DFT results

| Crystal | System | Method | Remark | Result |
|---|---|---|---|---|
| Al/Co-terminated CoAl(110) with adsorbed CH3N(C)CH2CH2NC | - | rev-vdW-DF2 | this method missed its lab check | formation energy (against CH4(g), NH3(g) and H2(g)) 4.86 eV |
| fluorine substituting for oxygen in amorphous indium gallium zinc oxide (In:Ga:Zn = 1:2:1) | at an O site originally bonded to Ga at 1.82 Å, Ga at 1.85 Å, Ga at 2.09 Å, Fermi level at the conduction band minimum, against ½F2 and ½O2 | HSE06 (relaxed in HSE06) | a learned potential made the glass; not checked against measurements; one site in one model; the ion has left its site, so it's more like an interstitial near a neutral vacancy | formation energy (charge -1) -0.14 eV |
| SiH2OC(CH3)(CHC(CH3)(O)) on Mo(111) | - | optB88-vdW//rev-vdW-DF2 | the same calculation in rev-vdW-DF2 missed its lab check; some starts fell apart, so it may be short-lived | formation energy (against CH4(g), H2O(g), SiH4(g) and H2(g)) 0.52 eV |
| O interstitial in amorphous In-Ga-Zn-O (In:Ga:Zn = 10:1:1) | at a site where it rests at charge 0 as a peroxide ion, with O bonded to In at 2.12 Å, Ga at 2.15 Å, and O bonded to In at 2.17 Å, In at 2.18 Å, Fermi level at the conduction band minimum, against ½O2 | HISS | a learned potential made the glass; not checked against measurements, and a related check on crystals missed; one site in one model | formation energy (charge 0) 0.66 eV; formation energy (charge -2) -1.48 eV |
| nitrogen substituting for oxygen in amorphous indium gallium zinc oxide (In:Ga:Zn = 2:1:2) | at an O site originally bonded to Ga at 1.90 Å, Zn at 2.05 Å, Zn at 2.05 Å, Zn at 2.05 Å, Fermi level at the conduction band minimum, against ½N2 and ½O2 | HSE06 (relaxed in HSE06) | a learned potential made the glass; not checked against measurements, and a related check on crystals missed; one site in one model | formation energy (charge +1) 4.15 eV; formation energy (charge 0) 4.54 eV; formation energy (charge -1) 3.91 eV |
| SiBrN(CH3)2 adsorbed on Si-terminated NbSi2(10-12) | - | r2SCAN+rVV10//rev-vdW-DF2 | the same calculation in rev-vdW-DF2 missed its lab check | formation energy (against CH4(g), NH3(g), SiH4(g), HBr(g) and H2(g)) -0.63 eV |
| Ti(CH3NCH2)(N(CH3)2) adsorbed on Si-terminated C49-TiSi2(021) (axes a < c < b) | - | r2SCAN+rVV10//rev-vdW-DF2 | the same calculation in rev-vdW-DF2 missed its lab check | formation energy (against Ti(s), CH4(g), NH3(g) and H2(g)) 1.55 eV |
| Al(N(CH3)2)3F adsorbed on Al-terminated RuAl(100) | - | optB88-vdW//rev-vdW-DF2 | the same calculation in rev-vdW-DF2 missed its lab check | formation energy (against Al(s), CH4(g), NH3(g), HF(g) and H2(g)) -0.82 eV |
| V_O near the a-HfO2/a-InGaZnO4 interface | 0.7 Å into the amorphous InGaZnO4 from interface 1, at a site bonded to 1 Hf + 1 In + 1 Zn, Fermi level at the VBM of amorphous InGaZnO4, against O2 molecules | DFT-HSE06 | one site in one model; a nearby site is lower; a lower state of another sort isn't counted; not checked against measurements | formation energy (charge +1) 1.79 eV |
| C2 adsorbed on Ru(10-15) already carrying 14.8 O adatoms per square nanometre | 1.35 nm² cell | RPBE//rev-vdW-DF2 | the same calculation in rev-vdW-DF2 missed its lab check on clean surfaces; the layer rearranges into a higher form than its reference, and a lower one may exist; the search may have missed a lower arrangement of the layer | formation energy (against CH4(g) and H2(g)) 5.71 eV; change in adsorption energy from the clean surface (positive if weaker) 3.07 eV |
| H2O impurity (one molecule, intact or as two OH) in amorphous InGaZnO4 from a 3 K/ps quench | at a site beside a void where it rests at charge 0 as two hydroxyls, with O bonded to Zn at 2.17 Å, In at 2.21 Å, Ga at 2.31 Å, and O bonded to Ga at 1.99 Å, In at 2.15 Å, Fermi level at the conduction band minimum, against water vapour | DD-PBE0 | a learned potential made the glass; not checked against measurements, and a related check on crystals missed; without dispersion; one site in one model | formation energy (charge 0) -0.85 eV |
| nitrogen vacancy (V_N) in the vicinity of the Si4O5N2/Si(001) interface | 0.6 Å into the Si from interface 1, at a site bonded to 3 Si, Fermi level at the VBM of Si, against N2 molecules | HISS | one site in one model; not checked against measurements | formation energy (charge +1) 2.95 eV; formation energy (charge -1) 3.82 eV |